DFT results

rev-vdW-DF2 gives CH3CH2OH* + F* → CH3CH2O* + HF* on Ru(0001) (remark: this method missed its lab check; a lower minimum lies just before the saddle) an activation barrier from the separately adsorbed reactants of 0.14 eV.
RPBE//rev-vdW-DF2 gives N2H4* + I* → NH2NH* + HI* on Mo(321) an activation barrier from the separately adsorbed reactants of 1.87 eV.